First-principles data

FePd5 (Cmmm, #65) / r2SCAN+rVV10 / mean density of states in a window of roughly ±0.2 eV centred on E_F: 0.699 states/eV per atom / spin polarization near E_F: -52.20 % / largest atomic spin magnetic moment: 3.519 μ_B
SrAuP (I-4m2, #119) / PET-OMat-S (machine-learned potential) / Hill shear modulus: 28.81 GPa / VRH-averaged elastic modulus E: 74.82 GPa / elastic stiffness c11: 105.9 GPa / elastic stiffness c12: 38.48 GPa / elastic stiffness c13: 40.14 GPa / elastic stiffness c33: 108.1 GPa